Simulation summary

monoclinic hafnium oxide (P2<sub>1</sub>/c, #14), Lu-vacancy pair (Lu<sub>Hf</sub>–V<sub>O</sub>), charge 0, spin 1/2, on the O site with 3 Hf at a mean 2.08 Å, about C1 symmetry, nucleus: O with 2 Hf at 2.02 to 2.04 Å and 1 Lu at 2.21 Å, 3.67 Å from the atom with the most spin; r2SCAN on HSE06 geometries; quadrupole coupling eQVzz/h of ¹⁷O 1.20 MHz; net spin on the atom (in its Voronoi cell) 0.032 electrons
m-zirconia, vanadium dopant on a Zr site, charge -1, spin 1, about C1 symmetry, nucleus: O with 2 Zr at 2.03 to 2.11 Å and 1 V at 2.05 Å, 2.05 Å from the atom with the most spin; r2SCAN on HSE06 geometries; quadrupole coupling eQVzz/h of ¹⁷O -1.90 MHz; net spin on the atom (in its Voronoi cell) 0.028 electrons
hafnon (hafnium silicate), Co dopant on a Hf site, charge -2, spin 3/2, about Cs symmetry, nucleus: O with 1 Si at 1.61 Å, 1 Hf at 2.16 Å and 1 Co at 2.19 Å, 2.19 Å from the atom with the most spin; r2SCAN on HSE06 geometries (remark: the sign means little, as η is near 1); quadrupole coupling eQVzz/h of ¹⁷O 2.61 MHz
α-alumina, Re dopant on an Al site, charge +2, spin 1, about C1 symmetry, nucleus: O with 1 Re at 1.90 Å and 3 Al at 1.90 to 2.11 Å, 1.9 Å from the atom with the most spin; r2SCAN on HSE06 geometries (remark: the sign means little, as η is near 1); quadrupole coupling eQVzz/h of ¹⁷O 2.86 MHz
β-Ga2O3 (C2/m), C on O's site next to a vacancy of O, charge -1, spin 1/2, on the O site with 3 Ga at a mean 1.91 Å and the O site with 4 Ga at a mean 2.01 Å, about Cs symmetry, nucleus: O with 3 Ga at 1.89 to 1.93 Å, 7.4 Å from the atom with the most spin; r2SCAN on HSE06 geometries (remark: this charge is never the stable one); quadrupole coupling eQVzz/h of ¹⁷O 5.31 MHz; net spin on the atom (in its Voronoi cell) 0.005 electrons